{"compound": "(001)-oriented S-phase MgCuAl₂ surface", "system": "14.1-Å-thick slab", "method": "DFT-PBEsol", "E_vac − E_F [eV]": 4.3}
{"compound": "ordered Ge₁.₅Si₁.₅N₄", "space_group": "P6̄, No. 174", "method": "PBE+D3(BJ)", "calculated largest gap near E_F [eV]": 3.133, "calculated HOMO-LUMO energy gap ΔE_HL [eV]": 3.133}
{"compound": "(010)-oriented Li₂CrO₃ surface", "space_group": "Cc, No. 9", "system": "4.2-Å-thick slab", "method": "DFT-PBE", "surface formation energy [J m-2]": 0.9}
{"compound": "Na₂CdPb", "space_group": "F4̄3m, No. 216", "method": "DFT-PBEsol", "DOS near E_F (about ±0.4 eV) [states/eV per atom]": 0.209}